optB86b-vdW gives Bi2OS2 (space group P4/nmm) a density ρ of 7.55 g cm⁻³ and an E_hull (compound itself excluded from the hull) of -5 meV/atom.